1. YMg₃Rh (P2₁/m): DFT (r2SCAN) magnetization M 0.00 μ_B/atom
2. K₄(O₂)Cl₂ (I4/mmm): r²SCAN+rVV10 volume per atom 26.1 A^3/atom
3. HgAs₄ (P2₁2₁2₁): hybrid DFT (HSE06) calculated smallest direct band-gap energy E_g,dir 1.34 eV
4. MgNiPdO4 (P2/m): r²SCAN+U modulus of rigidity 75 GPa, Young modulus 190 GPa
5. PbSn₂PoTe₂ (Pnma): HSE06 with spin-orbit coupling where it matters, at 300 K HSE06 electron DOS mass 0.63 mₑ
6. Fe₄CoNi (C2/m), start: PBEsol: G0W0 from PBEsol electron lifetime at 2 eV (G0W0 on PBEsol) 3.0 fs, inelastic mean free path λ for electrons at 2 eV from one-shot GW with a PBEsol starting point 1.0 nm, G0W0/PBEsol hot-hole lifetime at 2 eV 3.0 fs, hole inelastic mean free path at 2 eV (G0W0 on top of PBEsol) 0.5 nm, inelastic mean free path λ for electrons at 5 eV from one-shot GW with a PBEsol starting point 1.1 nm, ratio of majority-spin to minority-spin electron inelastic mean free paths at 2 eV (G0W0 on PBEsol) 30.1
7. RaNiO3 (P63/mmc), temperature: 300: Boltzmann equation in the hybrid HSE06 HSE06-BTE ⟨κ_l⟩ at room temperature 19.98 W/(m K), HSE06 Boltzmann-transport lattice thermal conductivity κ_l along the poorest-conducting direction at room temperature 1.78 W/(m K), max-to-min anisotropy ratio of the phonon thermal conductivity at room temperature from HSE06 BTE calculations 31.64, HSE06-BTE average phonon linewidth normalized by frequency at room temperature 1.74 %, relative weight of the Wigner coherence term in κ_lat at room temperature (BTE with the HSE06 hybrid functional) 1.19 %
8. TiMo₃N₄ (Fmm2): DFT (r2SCAN) modulus of rigidity 225 GPa, Young modulus 558 GPa